Calculated properties

Within r²SCAN, Al substituting for Si at the coincidence interface of tetragonal MoSi2(110) with Ti-terminated TiN(111) (most favorable segregation site, 1 solute per 0.71 nm², supercell with 4:9 surface cells, rotation angle 0.1°, in-plane strains in TiN of 0.9% and 0.6%) (remark: an idealized interface, with no sites tried inside the TiN) is found to have a Voronoi volume of the Al solute of 14.5 Å³.